Calculations on a substrate-free Hf0.5Zr0.5O2 film 6 cation layers thick, cut parallel to the (001) plane of the tetragonal P42/nmc crystal (indexed on a 3.6 × 3.6 × 5.2 Å cell, Hf and Zr in alternate planes, at +3% biaxial strain, bare, held to its symmetry) with r2SCAN+rVV10 (remark: not checked against measurements; keeps its phase only while its symmetry is held; the k-mesh can miss a band edge) yield an E_ea relative to the bulk conduction-band edge (mean of both sides) of 3.62 eV.
With DD-r2SCAN, we obtain for O replacing C adjacent to a vacant C site in 3C-carborundum (energetically preferred configuration in each charge state) (remark: not checked against measurements) a lowest eigenvalue of the elastic dipole tensor in charge state +1, with the Fermi level at the VBM (positive for lattice expansion) of -26.8 eV, an intermediate principal component of the defect elastic dipole in charge state +1, Fermi energy at the valence-band maximum, positive for a defect that expands the host of -1.7 eV and a maximum principal elastic dipole, charge +1, E_F − E_VBM = 0 (positive for expansion) of 18.0 eV.
Calculations on an O atom (neighbours Zn at 1.92 Å (which has 3 O), Zn at 1.95 Å (4 O), Zn at 1.97 Å (4 O), Zn at 2.11 Å (4 O); 3.3 Å from the defect) at an O vacancy holding one H (charge 0; as H on metal; the missing O was bonded to 2 In and 1 Zn; nearest metals In at 2.3 Å, Zn at 2.5 Å, Zn at 2.6 Å, In at 2.7 Å and In at 2.8 Å) in amorphous In-Zn oxide (In:Zn = 1:5) with HSE06 on r2SCAN geometries (remark: a learned potential made the glass; the structure isn't a minimum in HSE06; this form is never the stable one in HSE06) yield a s-projected atomic spin population (PAW sphere) of 0.003 electrons and an atomic p spin population (PAW sphere) of 0.045 electrons.
Calculations on the reaction O-H* + HfCp2Cl2 → O-Hf(C5H5)2Cl* + HCl (HfCp2Cl2 = dichlorobis(cyclopentadienyl)hafnium) at a full inhibitor layer of acetic acid (bound by AcOH + OH* → C2H3O2* + H2O; 3.4 per nm²) on amorphous SiO2 with 4.1 OH per nm² (1.45 nm² cell, gas at 10 Pa) with transition-state theory on rev-vdW-DF2//r2SCAN+rVV10 (remark: not checked against measurements; a spectator ligand has slipped on or left its metal; an unconfirmed saddle; one patch of a glass that a learned potential made; the slab has a lower form; with estimated vibrations) yield a log10 k_fwd (k_fwd in s⁻¹, adsorbed reactant) at 250 °C of -15.2.